Simulation summary

Crystal, Space group, System, Theory, Remark, Result
Zr₃InC (zirconium indium carbide), #221, "neutral indium monovacancy (V(In)), supercell size: 40 atoms, reference: pure elements", DFT-LDA, doubtful: it includes the strain energy of another functional's geometry, formation energy 4.26 eV
MgBe₇C₄ (magnesium beryllium carbide), #215, -, SG4, -, bulk modulus 185 GPa
HfGeO₄, #113, -, TASK, -, calculated widest gap near the Fermi level 4.304 eV; calculated gap between filled and empty levels 4.304 eV
In₂TaNbN₄ (indium tantalum niobium nitride), #187, -, DFT (PBEsol), -, formation energy -0.47 eV/atom
In₃BiTe₄ (indium bismuth telluride), #139, -, r2SCAN meta-GGA, -, volume 31.7 Å³/atom
LiNbO3-type ZnTiO3, R3c, "C substituting for Zn, 1 in 8", DFT (PBEsol), doubtful: two programs disagree under PBEsol, net spin moment of the cell 1.999 μB; largest spin moment on one atom 0.317 μB
AlB2-type YB₂, -, "fluorine-on-boron substitution (F(B)), 1 out of 36", r2SCAN meta-GGA, -, substitution energy -1.30 eV
La-Pd-Al compound LaPd₂Al₂, #129, "silver-on-palladium substitution (Ag(Pd)) (4-fold site), 1 out of 16", DFT (PBEsol), -, substitution energy 1.19 eV
Y3Rh9Sn3Si2, P-62m, "neutral Sn-on-Si antisite, 34-atom cell", r2SCAN+D3(BJ), -, density of states within about 0.4 eV of the Fermi level 0.271 states/eV per atom
MgY₂HfO₆ (magnesium yttrium hafnium oxide), #14, "phosphorus-on-oxygen substitution (P(O)) (site 3 of 3), 1 out of 24", optB88-vdW, -, net spin moment of the cell 1 μB; largest spin moment on one atom 0.637 μB
Sc₂PTe₂, #166, "nanosheet, 2L", HSE06+D3(BJ), -, calculated band gap 0.00 eV
As4S3Te3, -, "Bi substituting for Te (6-fold site) in a sheet, 1 in 6", DFT (PBEsol), doubtful, work function 5.34 eV
Pb2AuI7, P-1, -, HISS, doubtful, mean electron effective mass 0.79 m_e
Y-Co-Ga compound YCo₃Ga₂, #191, -, DFT (PBEsol), -, density of states within about 0.4 eV of the Fermi level 1.005 states/eV per atom; spin polarisation near the Fermi level -28.15 %; largest spin moment on one atom 0.697 μB
ZrWO₄ (zirconium tungsten oxide), #141, "(110) surface, thickness t = 5.2 Å", r2SCAN meta-GGA, -, density of states within about 0.2 eV of the Fermi level 0.221 states/eV per atom
V₃AgS₆ (vanadium silver sulfide), #148, -, r2SCAN meta-GGA, -, formation energy -0.89 eV/atom